{"formula": "a-InGaZnO4 at a low density of 4.75 g/cm³", "case": "Ga atom (bonded to 4 O at 1.83 to 1.86 Å) (the higher in coupling of 2 such), melt-quench model no. 8, without defects", "xc": "r2SCAN meta-GGA", "remark": "such values missed their lab check; a learned potential made the glass", "⁷¹Ga quadrupole coupling C_Q (eQV_zz/h) [MHz]": -7.1, "EFG asymmetry parameter η": 0.87}